Computed values

P-3m1 CaMg2N2(0001) on P63mc CuI(10-10)
functional: r2SCAN+rVV10
W<sub>sep</sub>: 0.798 J/m2
minimum atom–atom distance between film and substrate: 1.81 Å
interface dipole barrier: -1.31 eV

I4/mcm CuAl<sub>2</sub>(110)/Fm-3m HfO<sub>2</sub>(111) interface
functional: r2SCAN+rVV10
remark: this method failed a lab check: work of separation
W<sub>sep</sub>: 0.882 J/m2

Fm-3m Ca(100)/Fm-3m Ir(100) interface
functional: r2SCAN+rVV10
W<sub>sep</sub>: 3.68 J/m2
minimum atom–atom distance between film and substrate: 2.98 Å
ΔΦ (Ca relative to Ir): -2.86 eV

Immm LiC(011)/Cc Cu<sub>2</sub>GeS<sub>3</sub>(010) interface
functional: r2SCAN+rVV10
W<sub>sep</sub>: 0.891 J/m2
minimum atom–atom distance between film and substrate: 1.92 Å
interface dipole barrier: -2.59 eV

I4/mmm Bi<sub>2</sub>O<sub>2</sub>Se(112)/P6<sub>3</sub>/mmc BN(0001) interface
functional: r2SCAN+rVV10
W<sub>sep</sub>: 0.351 J/m2
minimum atom–atom distance between film and substrate: 3.18 Å
interface dipole barrier: 0.317 eV

R-3m AgScO<sub>2</sub>(01-12)/Pm-3m BaSnO<sub>3</sub>(100) interface
functional: r2SCAN+rVV10
W<sub>sep</sub>: 1.23 J/m2
minimum atom–atom distance between film and substrate: 2.06 Å
interface dipole barrier: 0.194 eV

P63/mmc C(0001) on Cmcm Ca3VN3(010)
functional: r2SCAN+rVV10
remark: this method failed a lab check: work of separation
W<sub>sep</sub>: 0.619 J/m2

Pm-3m Ca3SnO(110) on Fm-3m SrF2(110), fit 2
functional: r2SCAN+rVV10
W<sub>sep</sub>: 0.575 J/m2
minimum atom–atom distance between film and substrate: 2.26 Å
interface dipole barrier: 1.54 eV

I4/mmm Th<sub>2</sub>N<sub>2</sub>Te(102)/Pnma CsPbBr<sub>3</sub>(010) interface
functional: r2SCAN+rVV10
W<sub>sep</sub>: 0.951 J/m2
minimum atom–atom distance between film and substrate: 2.30 Å
interface dipole barrier: -1.57 eV

I4<sub>1</sub>/a SrAu<sub>2</sub>O<sub>4</sub>(112)/P6<sub>3</sub>/mmc BN(0001) interface, lattice match 2
functional: r2SCAN+rVV10
W<sub>sep</sub>: 0.331 J/m2
minimum atom–atom distance between film and substrate: 1.58 Å
interface dipole barrier: 0.410 eV

F-43m GaP(110)/I-42d CuGaSe<sub>2</sub>(110) interface
functional: r2SCAN+rVV10
W<sub>sep</sub>: 1.56 J/m2
minimum atom–atom distance between film and substrate: 2.21 Å
interface dipole barrier: 0.0133 eV

Pnma Sb<sub>2</sub>S<sub>3</sub>(100)/Fd-3m Si(110) interface, lattice match 2
functional: r2SCAN+rVV10
W<sub>sep</sub>: 1.15 J/m2
minimum atom–atom distance between film and substrate: 2.16 Å
interface dipole barrier: -0.677 eV

Fm-3m Cu(111)/P-3m1 SrMg<sub>2</sub>Sb<sub>2</sub>(10-11) interface
functional: r2SCAN+rVV10
remark: this method failed a lab check: work of separation
W<sub>sep</sub>: 1.29 J/m2

R-3c In5Cl9(10-11) on I41/a HfGeO4(112)
functional: r2SCAN+rVV10
W<sub>sep</sub>: 0.713 J/m2
minimum atom–atom distance between film and substrate: 2.08 Å
interface dipole barrier: -0.432 eV

P4/mmm TlAlF<sub>4</sub>(001)/Fm-3m CaO(100) interface
functional: r2SCAN+rVV10
W<sub>sep</sub>: 0.259 J/m2
minimum atom–atom distance between film and substrate: 3.18 Å
interface dipole barrier: 0.140 eV

C2/m NbAs<sub>2</sub>(20-1)/R3m MoS<sub>2</sub>(0001) interface, lattice match 2
functional: r2SCAN+rVV10
remark: this method failed a lab check: work of separation
W<sub>sep</sub>: 0.391 J/m2

Im-3m Fe(111)/R-3m Sb<sub>2</sub>Te<sub>2</sub>Se(0001) interface
functional: r2SCAN+rVV10
remark: this method failed a lab check: work of separation
W<sub>sep</sub>: 1.78 J/m2

P2<sub>1</sub>3 PtAl(110)/Fm-3m Co<sub>2</sub>FeAl(110) interface, lattice match 2
functional: r2SCAN+rVV10
W<sub>sep</sub>: 3.57 J/m2
minimum atom–atom distance between film and substrate: 2.40 Å
ΔΦ (PtAl relative to Co<sub>2</sub>FeAl): 0.0339 eV

P6<sub>3</sub>/mmc Ti<sub>2</sub>AlC(0001)/F-43m AlAs(110) interface, lattice match 3
functional: r2SCAN+rVV10
remark: this method failed a lab check: work of separation
W<sub>sep</sub>: 2.91 J/m2

P42/mnm SnO2(101) on Pnna BiTaO4(010)
functional: r2SCAN+rVV10
W<sub>sep</sub>: 1.33 J/m2
minimum atom–atom distance between film and substrate: 2.16 Å
interface dipole barrier: 2.32 eV

Fm-3m SrO(100)/Fm-3m CaS(100) interface
functional: r2SCAN+rVV10
W<sub>sep</sub>: 0.454 J/m2
minimum atom–atom distance between film and substrate: 2.31 Å
interface dipole barrier: -0.757 eV

Im-3m Na(110)/Pm-3m YbPd(110) interface
functional: r2SCAN+rVV10
W<sub>sep</sub>: 0.887 J/m2
minimum atom–atom distance between film and substrate: 2.89 Å
ΔΦ (Na relative to YbPd): -0.299 eV

Fm-3m NaF(100)/P2<sub>1</sub>3 RuSi(100) interface
functional: r2SCAN+rVV10
W<sub>sep</sub>: 0.751 J/m2
minimum atom–atom distance between film and substrate: 2.34 Å
interface dipole barrier: -1.44 eV

Fm-3m NaBr(100)/P6<sub>3</sub>mc InN(11-20) interface
functional: r2SCAN+rVV10
W<sub>sep</sub>: 1.00 J/m2
minimum atom–atom distance between film and substrate: 2.35 Å
interface dipole barrier: -0.965 eV

Fm-3m PtSn<sub>2</sub>(111)/P4mm PbTiO<sub>3</sub>(100) interface, lattice match 2
functional: r2SCAN+rVV10
remark: this method failed a lab check: work of separation
W<sub>sep</sub>: 0.742 J/m2

R-3m KHoS<sub>2</sub>(0001)/P6<sub>3</sub>/mmc MoSe<sub>2</sub>(0001) interface, lattice match 2
functional: r2SCAN+rVV10
W<sub>sep</sub>: 0.306 J/m2
minimum atom–atom distance between film and substrate: 3.27 Å
interface dipole barrier: -2.85 eV

Pm-3m Mg<sub>3</sub>NF<sub>3</sub>(100)/F-43m InAs(110) interface
functional: r2SCAN+rVV10
W<sub>sep</sub>: 0.529 J/m2
minimum atom–atom distance between film and substrate: 2.42 Å
interface dipole barrier: -1.44 eV

TiN(001) on a tungsten carbide-structured MoC(10−11) substrate
functional: r2SCAN+rVV10
W<sub>sep</sub>: 2.31 J/m2
W<sub>ad</sub> (capped at 2γ_metal): 2.31 J/m2
wetting angle: 72.8 degrees
interfacial separation: 2.20 Å

Fm-3m TaC(100)/I4/mmm Ca<sub>2</sub>ZnN<sub>2</sub>(001) interface
functional: r2SCAN+rVV10
remark: this method failed a lab check: work of separation
W<sub>sep</sub>: 0.996 J/m2

Fm-3m Ni(111)/Fm-3m YH<sub>2</sub>(111) interface
functional: r2SCAN+rVV10
W<sub>sep</sub>: 2.70 J/m2
minimum atom–atom distance between film and substrate: 1.61 Å
ΔΦ (Ni relative to YH<sub>2</sub>): 2.08 eV

P-421m BaSe3(100) on P4mm BaTiO3(110)
functional: r2SCAN+rVV10
W<sub>sep</sub>: 0.985 J/m2
minimum atom–atom distance between film and substrate: 2.61 Å
interface dipole barrier: 0.855 eV

Pnma Cr<sub>3</sub>C<sub>2</sub>(100)/P6<sub>3</sub>/mmc MoSe<sub>2</sub>(0001) interface
functional: r2SCAN+rVV10
remark: this method failed a lab check: work of separation
W<sub>sep</sub>: 1.43 J/m2